Simulation summary

According to sX-LDA, AuAgIn (P4/nmm) has a calculated band gap Eg of 0.0 eV.

At the r²SCAN-L level, orthorhombic Rb2Cu2HfS4 (C222, #21) (+3% uniaxial strain along [001], other dimensions held) shows a strain-induced change in total energy of 4.529 meV per atom and an applied uniaxial stress (σ > 0 for tension) of 2.096 GPa.

According to N12, monoclinic Ca3Nb2O8 (C2/m, #12) (remark: doubtful) has a hole effective mass (harmonic mean over directions) of 2.475 m0.

At the HSE06 level, rhombohedral CaReF6 (R-3, #148) shows a magnetic moment of 0.4 μB per atom.

At the HISS level, In2Ge2S7 (C2/m) (remark: doubtful: it relaxed to a cell whose proportions differ from the given one's by over 8%) shows a calculated direct gap Eg,dir of 1.714 eV and a hole effective mass (harmonic mean over directions) of 0.384 m0.

According to WC, cubic K2NaBi (F-43m, #216) has an average volume per atom of 34 A^3/atom.

At the PBEsol level, monoclinic ordered Ba0.5Sr0.5F (C2/m, #12) shows an average volume per atom of 27 A^3/atom.

At the HSE06 level, tetragonal MgCd2ZnSe4 (P-42m, #111) shows an average volume per atom of 27 A^3/atom.

According to LDA, cubic Cs2SrRuO6 (Fm-3m, #225) (remark: without LO-TO splitting) has a highest phonon wavenumber at q = 0 (without LO–TO splitting) of 778 cm-1.

At the PET-OMat-S (machine-learned potential) level, tetragonal Mg3Sc4Ta (P4/mmm, #123) shows a G_Hill of 24.02 GPa, a polycrystalline Young's modulus (Hill) of 62.73 GPa, an elastic stiffness coefficient c11 of 102.2 GPa, an elastic stiffness coefficient c12 of 8.87 GPa, an elastic stiffness coefficient c13 of 48.03 GPa and an elastic stiffness coefficient c33 of 71.59 GPa.

At the PBEsol level, rhombohedral Ir2CoAl4 (R-3m, #166) shows an elastic stiffness coefficient c33 of 278.1 GPa, an elastic stiffness coefficient c44 of 63.65 GPa, a polycrystalline Poisson's ratio ν (Hill average) of 0.319, a longitudinal wave speed cL in a polycrystal of 5.556 km s⁻¹, a shear sound speed (polycrystalline) of 2.866 km s⁻¹ and a Debye temperature ΘD from the average sound velocity of 394.4 K.

At the PBEsol level, HfRu4Zn2Ge (P4/mmm) shows a bulk modulus B of 220 GPa.

According to r²SCAN, rhombohedral KYIn2Br6 (R3, #146) has an a-axis lattice constant of 8.141 Å, a cell parameter along the c axis of 19.86 Å, a crystal density of 3.658 g/cm^3 and a mean nearest-neighbour distance of 2.937 Å.

At the r²SCAN level, tetragonal RhIn2 (I4/mcm, #140) (remark: doubtful: the cell's symmetry or starting geometry may have kept it from a lower structure) shows a density of electronic states g(E) within roughly 0.4 eV on either side of the Fermi level of 0.473 states/eV per atom.

At the r²SCAN level, rhombohedral Zn3In2O6 (R3m, #160) shows a calculated direct gap Eg,dir of 1.082 eV. In experiments on Zn3In2O6 (lamellar, wurtzite-type ZnO slabs interspersed with InO3 lamella, R-3m), the band gap is 2.6 eV.

According to HSE06+D3(BJ), tetragonal ordered HgBr0.5I0.5 (P42cm, #101) has a lowest ω_opt(Γ) (< 0 if imaginary) of -131.7 cm-1.